Simulation summary

Formula	Space group	Case	Theory	Remark	Net spin moment of the cell [μB]	Largest spin moment on one atom [μB]
willemite-II Si3N4	I-43d, #220	O-on-N substitution, with 6.25% oxygen	LAK	doubtful	0.359	0.026
marcasite-type OsP2	-	neutral Os on the P site, periodic cell with 24 atoms	r2SCAN meta-GGA	doubtful: the moment doesn't fit the electron count, so bands are partly filled on this k-mesh	1.259	0.907
MnBiS2Cl	C2/m, #12	neutral S on the Cl site, periodic cell with 30 atoms	DFT (PBEsol)	-	29	4.222
B2S2Te	I4_1md, #109	Sn-on-B substitution, 1 out of 12	MS2	-	1	0.196
Mg3Zn2O5	R-3m, #166	neutral Zn monovacancy, periodic cell with 40 atoms	DFT (PBE)	-	1.936	0.177
Cs2Al2As2O7	C2, #5	N-on-O substitution (site 2 of 3), 1 out of 14	DFT (PBEsol)	doubtful: it relaxed to a cell whose proportions differ from the given one's by over 8%	1	0.279
SnSi5C6	P3m1, #156	neutral Si monovacancy (site 3 of 5), periodic cell with 48 atoms	DFT (PBE)	doubtful	0.249	0.185
CsAlO2	I4_1/amd, #141	Si-on-Al substitution, biaxial ε∥ = -1% on (001), doping level 1/8	DFT-LDA	doubtful	0.193	0.004